Calculated properties

Q: What does optB88-vdW give for a neutral missing As atom (site 1 of 4) in AlGaAs₂ [Cm] (36-atom cell, chemical potentials of the pure elements) (remark: doubtful: it includes the strain energy of another functional's geometry)?
A: The formation energy is 3.0 eV.

Task: estimate the optB88-vdW result for neutral antisite Si on the Ta sublattice in Ta₂NbSi₆ [C222] (36-atom cell, chemical potentials of the pure elements) (remark: doubtful: it includes the strain energy of another functional's geometry).
Answer: formation energy 4.5 eV

Q: What does MS2 give for neutral interstitial O in Ge₅SiN₈ [I4̄] (28-atom cell, chemical potentials of the pure elements) (remark: doubtful: it includes the strain energy of another functional's geometry)?
A: The formation energy is 0.9 eV.

Q: What does SevenNet-0 (machine-learned potential) give for a neutral missing Al atom in zinc-blende aluminium nitride (Al-rich limit, 32-atom supercell)?
A: The formation energy is 9.5 eV.

Task: estimate the r²SCAN+rVV10 result for a neutral missing O atom (site 3 of 3) in TiSi₃O₈ [Cmmm] (24-atom cell, chemical potentials of the pure elements) (remark: doubtful: it includes the strain energy of another functional's geometry).
Answer: formation energy 6.8 eV

Q: What does DFT (PBEsol) give for a neutral missing Al atom (next to 4 As) in GaAl₃PAs₃ [Pm] (32-atom cell, chemical potentials of the pure elements)?
A: The formation energy is 3.9 eV.

Q: What does SevenNet-l3i5 (machine-learned potential) give for a neutral missing Sb atom in In₃Sb [Pm3̄m] (Sb-rich limit, 32-atom supercell)?
A: The formation energy is 0.1 eV.

Task: estimate the SevenNet-0+D3(BJ) (machine-learned potential) result for a neutral missing O atom (site 4 of 5) in K₂TaNbO₆ [Pm] (30-atom cell, chemical potentials of the pure elements).
Answer: formation energy 5.0 eV

Q: What does DFT (r2SCAN) give for a neutral C vacancy in Re2C [P63/mmc] (24-atom cell, C-rich)?
A: The formation energy is 1.9 eV.

Task: estimate the DFT (PBEsol) result for neutral interstitial H in tetragonal tungsten silicide (27-atom cell, chemical potentials of the pure elements).
Answer: formation energy 1.4 eV

Q: What does r²SCAN+D3(BJ) give for a neutral O vacancy (site 2 of 3) in GeSi2O6 [C2] (36-atom cell, from the pure elements) (remark: doubtful: it includes the strain energy of another functional's geometry)?
A: The formation energy is 6.0 eV.

Task: estimate the DFT (PBE) result for a neutral missing Ge atom (next to 3 Ge and 1 Si) in Sn₃SiGe₄ [P3m1] (32-atom cell, chemical potentials of the pure elements).
Answer: formation energy 2.0 eV

Q: What does DFT (PBEsol) give for a neutral missing C atom in columbium carbide (NbC) [I4/mmm] (biaxially strained by +1.6% in the (001) plane, supercell of 32 atoms, carbon-rich)?
A: The formation energy is 0.2 eV.

Q: What does DFT (PBE) give for a neutral O interstitial in In3NPAs [Imm2] (30-atom cell, from the pure elements) (remark: doubtful: it includes the strain energy of another functional's geometry)?
A: The formation energy is -0.6 eV.

Task: estimate the SevenNet-0 (machine-learned potential) result for neutral antisite Pb on the Ni sublattice in Hf₄Ni₄PbSi₃ [P4̄3m] (24-atom cell, chemical potentials of the pure elements).
Answer: formation energy 4.0 eV

Task: estimate the DFT (r2SCAN) result for neutral antisite Co on the Ta sublattice in ScTaFeCo [P4mm] (32-atom cell, chemical potentials of the pure elements) (remark: doubtful: it includes the strain energy of another functional's geometry).
Answer: formation energy 1.4 eV